DFT (r2SCAN) run on CaMn2N2 in P-3m1 finished: volume = 12.6 Å³/atom
DFT (r2SCAN) run on KCaCrO4F in P21/c finished: volume = 15.9 Å³/atom
r2SCAN+rVV10 run on AgMoOF5 in P-1, (001) surface finished: ionization potential = 7.77 eV
G0W0 from r2SCAN (with r2SCAN's spin-orbit coupling added) run on NaBiS2 in C2/c finished: theoretical least direct gap by G0W0 with spin-orbit coupling = 0.91 eV, theoretical excess of the least direct gap over the band gap by G0W0 with spin-orbit coupling = 0.00 eV
G0W0 from PBEsol run on dirhodium phosphide in Fm-3m, start: PBEsol finished: lifetime of electrons at 2 eV by G0W0 from PBEsol = 11.2 fs, inelastic mean free path of electrons at 2 eV by G0W0 from PBEsol = 6.9 nm, lifetime of holes at 2 eV by G0W0 from PBEsol = 6.0 fs, inelastic mean free path of holes at 2 eV by G0W0 from PBEsol = 2.0 nm, inelastic mean free path of electrons at 5 eV by G0W0 from PBEsol = 2.3 nm
r2SCAN+U, of the electrons alone, at long wavelengths run on Na3Li2Cu3Ti4O12 in C2/m finished: birefringence = 0.302, refractive index = 2.225
DFT (r2SCAN) run on Ni2RuAl3 in P-3m1 finished: magnetic moment = 0.00 μB/atom
r2SCAN, from the Fermi surface run on V3GaC2 in P6_3/mmc finished: mean plasma frequency = 3.56 eV
r2SCAN+rVV10 run on RbInI2 in Pnma finished: shear modulus = 7 GPa, Young's modulus = 17 GPa
r2SCAN+rVV10 run on 15R-zinc(II) sulfide in R3m finished: bulk modulus = 81 GPa [expt.: ZnS (cubic, F-43m): bulk modulus = 78 GPa (polycrystal, 293 K)]
r2SCAN+rVV10 run on Ag3Ru5Te10 in P21/c finished: density = 8.76 g/cm³, energy above competing phases = 184 meV/atom, cohesive energy = 3.94 eV/atom, states at Fermi level = 0.23 per eV per atom
HSE06, with r2SCAN's spin-orbit correction run on CdSn2O5 in Cmcm, wavelength: 355, thickness: 2000, diameter: 80, bias: 5, gap: HSE06, bands: semilocal finished: theoretical band gap in the photodiode = 2.14 eV
DFT (r2SCAN) run on (331)-oriented Sr2TiMoO6 surface in Fm-3m finished: surface energy = 1.57 J/m2
DFT-PBEsol run on Ti5Pt3 in P6_3/mcm finished: shear modulus = 62 GPa, Young's modulus = 166 GPa
Boltzmann equation in r2SCAN run on Cu3Pd2PtO6 in Pmna, temperature: 300 (remark: without scattering by spins) finished: mean lattice thermal conductivity in r2SCAN at 300 K = 42.9 W/(m K), lattice thermal conductivity in its worst direction at 300 K by the Boltzmann equation in r2SCAN = 29.63 W/(m K), ratio of the best direction's lattice thermal conductivity to the worst's at 300 K by the Boltzmann equation in r2SCAN = 1.71
DFT (r2SCAN) run on CoCuBe6 in Fm-3m finished: density = 4.27 g/cm³, cohesive energy = 4.03 eV/atom, states at Fermi level = 0.312 per eV per atom
r2SCAN, from the optical spectrum run on MnRuAl2 in Fm-3m finished: plasma energy of the free electrons = 4.73 eV
r2SCAN+rVV10 run on (110)-oriented Ga4Te3Se3 surface in P1 (remark: may be polar) finished: surface energy = 0.52 J/m2
hybrid DFT (HSE06) run on Al2RhTa3O6F12 in P-3 finished: theoretical band gap = 4.52 eV
hybrid DFT (HSE06) run on KSn2Br5 in I4/mcm finished: theoretical least direct gap = 3.15 eV
DFT (r2SCAN) run on MgCu4As2 in R-3m finished: formation energy = -0.14 eV/atom
DFT (r2SCAN) run on Na2MgNbS2F3 in P-6m2 finished: magnetic moment = 0.00 μB/atom
r2SCAN+rVV10 run on Cs2NiTe2 in Pbam finished: magnetic moment = 0.00 μB/atom
r2SCAN+U run on Tl2PbVO4 in Pnma (remark: the magnetic order is undecided) finished: largest atomic moment = 0.74 μB, magnetisation = 0.07 T, lead of parallel spins over the best other order = 0.0 meV per magnetic atom
r2SCAN+rVV10 run on Ag2HgBr4 in Cmmm, (010) surface finished: surface energy = 0.25 J/m2
r2SCAN+rVV10 run on Ag2Mg5Cd3I18 in P1 finished: magnetic moment = 0.00 μB/atom
DFT (r2SCAN) run on ordered spinel lithium ferrite finished: bulk modulus = 171 GPa
DFT (r2SCAN) run on Li2MgSi in F-43m finished: magnetic moment = 0.00 μB/atom
DFT (r2SCAN) run on Be5PtTe6 in P4_2/mmc finished: magnetic moment = 0.00 μB/atom
DFT (r2SCAN) run on Cr3CN2 in P-6m2 finished: density = 6.76 g/cm³, cohesive energy = 4.96 eV/atom, states at Fermi level = 0.356 per eV per atom
DFT (r2SCAN) run on cubic Laves phase UMn2 finished: density = 11.81 g/cm³, energy above competing phases = 121 meV/atom, cohesive energy = 3.93 eV/atom, states at Fermi level = 1.01 per eV per atom [expt.: density = 12.57 g/cm³ (C15)]
r2SCAN with independent particles and HSE06's gap, where absorption reaches 1 per μm run on mercurous tungstate in P2_1/c (remark: by direct transitions alone, 0.19 eV above the indirect gap) finished: photon energy at which absorption reaches 1 per μm = 3.54 eV